Calculated properties

DFT-r2SCAN predicts that CoCu3Ga6 (P3m1) has a mean Bader effective charge Q_B of Co of -0.50 e, a mean Bader effective charge Q_B of Cu of -0.27 e and a mean Bader effective charge Q_B of Ga of 0.22 e.
DFT-r2SCAN gives VMoB (Pnma) a mean Bader effective charge Q_B of V of 0.88 e, a mean Bader effective charge Q_B of Mo of 0.44 e and a mean Bader effective charge Q_B of B of -1.32 e.
r²SCAN+rVV10 gives Y8CuTe4Se3 (R-3m) a mean Bader effective charge Q_B of Y of 1.66 e, a mean Bader effective charge Q_B of Cu of -2.44 e, a mean Bader effective charge Q_B of Te of -1.47 e and a mean Bader effective charge Q_B of Se of -1.66 e.
DFT-r2SCAN predicts that K3Na2AlF9 (P-3m1) has a mean Bader effective charge Q_B of K of 0.90 e, a mean Bader effective charge Q_B of Na of 0.89 e, a mean Bader effective charge Q_B of Al of 2.64 e and a mean Bader effective charge Q_B of F of -0.79 e.
r²SCAN+rVV10 predicts that Ag2TeS (Cm) has a mean Bader effective charge Q_B of Ag of 0.22 e, a mean Bader effective charge Q_B of Te of 0.18 e and a mean Bader effective charge Q_B of S of -0.63 e.
r²SCAN+U predicts that Sr12Fe8O27 (P-1) has a mean Bader effective charge Q_B of Sr of 1.61 e, a mean Bader effective charge Q_B of Fe of 1.91 e and a mean Bader effective charge Q_B of O of -1.28 e.
DFT-r2SCAN predicts that CuInCr4S8 (R3m) has a mean Bader effective charge Q_B of Cu of 0.62 e, a mean Bader effective charge Q_B of In of 1.42 e, a mean Bader effective charge Q_B of Cr of 1.38 e and a mean Bader effective charge Q_B of S of -0.95 e.
DFT-r2SCAN predicts that YNiGe2 (Cmcm) has a mean Bader effective charge Q_B of Y of 1.71 e, a mean Bader effective charge Q_B of Ni of -0.59 e and a mean Bader effective charge Q_B of Ge of -0.56 e.
DFT-r2SCAN predicts that La5Y2In4 (P2/m) has a mean Bader effective charge Q_B of La of 0.80 e, a mean Bader effective charge Q_B of Y of 1.23 e and a mean Bader effective charge Q_B of In of -1.61 e.
DFT-r2SCAN gives Ba2In(OH)7 (C2/c) a mean Bader effective charge Q_B of Ba of 1.66 e, a mean Bader effective charge Q_B of In of 1.97 e, a mean Bader effective charge Q_B of O of -1.31 e and a mean Bader effective charge Q_B of H of 0.56 e.
r²SCAN+U gives La2Co2O7 (I-4) a mean Bader effective charge Q_B of La of 2.15 e, a mean Bader effective charge Q_B of Co of 1.76 e and a mean Bader effective charge Q_B of O of -1.12 e.
r²SCAN+rVV10 gives Ba2SrPd4Sb3 (P-4m2) a mean Bader effective charge Q_B of Ba of 1.27 e, a mean Bader effective charge Q_B of Sr of 1.28 e, a mean Bader effective charge Q_B of Pd of -0.70 e and a mean Bader effective charge Q_B of Sb of -0.33 e.
DFT-r2SCAN predicts that PbRe2O6 (R-3m) has a mean Bader effective charge Q_B of Pb of 1.46 e, a mean Bader effective charge Q_B of Re of 2.60 e and a mean Bader effective charge Q_B of O of -1.11 e.
r²SCAN+U predicts that Ag2Ni2SbO6 (C2/m) has a mean Bader effective charge Q_B of Ag of 0.64 e, a mean Bader effective charge Q_B of Ni of 1.37 e, a mean Bader effective charge Q_B of Sb of 2.99 e and a mean Bader effective charge Q_B of O of -1.17 e.
DFT-r2SCAN predicts that Fr3LaSb2O6 (P-3m1) has a mean Bader effective charge Q_B of Fr of 0.83 e, a mean Bader effective charge Q_B of La of 2.21 e, a mean Bader effective charge Q_B of Sb of 1.69 e and a mean Bader effective charge Q_B of O of -1.35 e.
DFT-r2SCAN gives MgRhIn4 (Pmma) a mean Bader effective charge Q_B of Mg of 1.44 e, a mean Bader effective charge Q_B of Rh of -1.28 e and a mean Bader effective charge Q_B of In of -0.04 e.